Simulation summary

a-InGaZnO₄ at a low density of 5.53 g/cm³, O atom (bonded to 3 In and 1 Ga; 3.32 Å from the defect) at an O vacancy holding one H (charge +1; as H on metal; the missing O was bonded to 4 In; nearest metals In at 2.2 Å, In at 2.3 Å, In at 2.5 Å, In at 2.5 Å and Ga at 3.5 Å) / r2SCAN meta-GGA (remark: not checked against measurements; a learned potential made the glass; without the cell's charged background, about 0.2 eV higher per unit of positive charge; with the core hole its sign may differ) / O 1s binding energy shift in the initial-state approximation, relative to the O mean in the pristine film: 0.73 eV / initial-state chemical shift of the O 1s XPS binding energy from the same atom's defect-free value: 0.11 eV